{"formula": "Ti6CuAl5", "sg": "Cmmm", "xc": "DFT (r2SCAN)", "stiffness coefficient c11 [GPa]": 170, "stiffness coefficient c12 [GPa]": 107, "stiffness coefficient c13 [GPa]": 71.6, "stiffness coefficient c22 [GPa]": 163, "stiffness coefficient c23 [GPa]": 75.3, "stiffness coefficient c33 [GPa]": 210}
{"formula": "KGeVTe3", "sg": "P21/m", "xc": "r²SCAN+rVV10", "ΔEf [eV atom⁻¹]": -0.59}
{"formula": "Zr12PdZn3", "sg": "P4/mmm", "xc": "DFT (r2SCAN)", "real relative permittivity (n² − k²) at 633 nm": -10, "Im(ε) at 633 nm": 24}
{"formula": "C12H8Br2N2O2Ru", "sg": "Pc", "xc": "r²SCAN+rVV10 shifted to the HSE06 gap", "direct optical absorption onset E_onset at 1 μm⁻¹ [eV]": 3.19, "calculated absorption onset energy minus bandgap [eV]": 0.11, "direct optical absorption onset E_onset at 10 μm⁻¹ [eV]": 3.38, "α_direct at λ = 589 nm [per μm]": 0.00, "ideal solar cell efficiency for a 0.5 μm thick absorber with direct absorption only [%]": 2.4}
{"formula": "Ta2CuZn3", "sg": "P63/mmc", "xc": "DFT (r2SCAN)", "Fermi-level density of states [per eV per atom]": 0.82}
{"formula": "KMnPO3F3", "sg": "P21/c", "xc": "r²SCAN+U", "ΔEf [eV atom⁻¹]": -2.72}
{"formula": "HfNi3Zn9", "sg": "C2/m", "xc": "DFT (r2SCAN)", "real relative permittivity (n² − k²) at 633 nm": -5.0, "Im(ε) at 633 nm": 18}
{"formula": "VCrP2", "sg": "Pmc21", "xc": "DFT (r2SCAN)", "K0 [GPa]": 104}
{"formula": "BaSrAu", "sg": "P3m1", "xc": "r²SCAN+rVV10", "imaginary dielectric function ε2 (interband only) at 0.5 eV": 23, "imaginary dielectric function ε2 (interband only) at 0.75 eV": 26, "imaginary dielectric function ε2 (interband only) at 1 eV": 30, "imaginary dielectric function ε2 (interband only) at 1.25 eV": 21, "imaginary dielectric function ε2 (interband only) at 1.5 eV": 21, "imaginary dielectric function ε2 (interband only) at 2 eV": 7.3}
{"formula": "FeRhPt3", "sg": "Cmcm", "xc": "DFT (r2SCAN)", "ΔEf [eV atom⁻¹]": -0.23}
{"formula": "PrMgSn", "sg": "Pnma", "xc": "DFT (r2SCAN)", "ΔEf [eV atom⁻¹]": -0.68}
{"formula": "Cs2KAsO4", "sg": "P21/m", "xc": "DFT (r2SCAN)", "K/G": 2.43, "P-wave velocity VP [km/s]": 3.27, "sound velocity vT (shear mode) [km/s]": 1.69, "Debye-averaged speed of sound [km/s]": 1.89, "Debye temperature (ΘD) [K]": 202, "κ_min [W m-1 K-1]": 0.48}
{"formula": "C14H16CdN2O6S", "sg": "C2/c", "xc": "r²SCAN+rVV10", "energy above the convex hull [meV per atom]": 149, "cohesive energy per atom [eV atom⁻¹]": 4.84, "mass per unit volume [g/cm³]": 2.10}
{"formula": "C8H4Cl2CuN2S4", "sg": "C2/m", "xc": "r²SCAN+rVV10", "modulus of the nitrogen nuclear quadrupole coupling e²Qq/h [MHz]": 2.78, "highest zero-field quadrupole resonance frequency of the N nuclei [MHz]": 2.19}
{"formula": "SrGa4Al2", "sg": "Immm", "xc": "DFT (r2SCAN)", "imaginary dielectric function ε2 (interband only) at 0.5 eV": 12, "imaginary dielectric function ε2 (interband only) at 0.75 eV": 11, "imaginary dielectric function ε2 (interband only) at 1 eV": 21, "imaginary dielectric function ε2 (interband only) at 1.25 eV": 28, "imaginary dielectric function ε2 (interband only) at 1.5 eV": 31, "imaginary dielectric function ε2 (interband only) at 2 eV": 35}
{"formula": "Pa3B2C4", "sg": "Immm", "xc": "DFT (r2SCAN)", "L* value": 72, "CIELAB a* (+ red, − green)": 2, "CIELAB b*": 2, "CIELAB chroma C*": 3}